Computed values

r2SCAN predicts that interstitial Fe in cubic AlSb (aluminium antimonide) (space group F-43m) (defect charge +1, spin magnetic moment 3 μB) has an on-site force constant of Fe (softest direction) of 1.6 eV/Å², an on-site force constant of Fe (intermediate direction) of 1.6 eV/Å² and an on-site force constant of Fe (stiffest direction) of 2.7 eV/Å².